Crystal & Symmetry & Case & Functional & Remark & Computed electronic band gap [eV] \\
\hline
WSbBi & I4/mmm & - & HSE06 & - & 0.00 \\
TiCo$_7$ & P-6m2 & ε$_{biax}$ = +1.5% in the (0001) plane & r2SCAN & doubtful & 0.00 \\
CmO$_2$ & Fm-3m & ε$_{biax}$ = -0.5% in the (111) plane & PBEsol+U & doubtful & 0.00 \\
Ba$_4$SnBr$_{10}$ & I4/m & - & M06-SX & - & 4.73 \\
MnCo$_4$Te$_6$ & R-3 & - & HSE06 & not the ground state & 0.00 \\
Mo$_2$STe$_3$ & P3m1 & ordered P3m1 structure with 22% unlike-atom pairs & PBE0 & - & 1.38 \\
In$_3$GaAs$_3$Bi & Cm & - & PBEsol & - & 0.00 \\
MoFe$_3$B$_4$ & P-1 & - & r2SCAN & - & 0.00 \\